LaZnSbO [P4/nmm], gap: G0W0, wavelength: 248, period: 100, width: 30, height: 150 | Meep, on r2SCAN with the gap of G0W0@r2SCAN | wire-grid extinction ratio at 248 nm: 28.4 dB | wire-grid transmittance at 248 nm: 49 %
Pb3Bi [Pm-3m] | Meep, on r2SCAN | wire-grid extinction ratio at 248 nm: 18.2 dB | wire-grid transmittance at 248 nm: 60 %
As3Se4 [C2/m] | Meep, on r2SCAN+rVV10 | wire-grid extinction ratio at 248 nm: 13.9 dB | wire-grid transmittance at 248 nm: 45 %
Sr2PdO4 [I4/mmm] | Meep, on r2SCAN | wire-grid extinction ratio at 248 nm: 13.6 dB | wire-grid transmittance at 248 nm: 45 %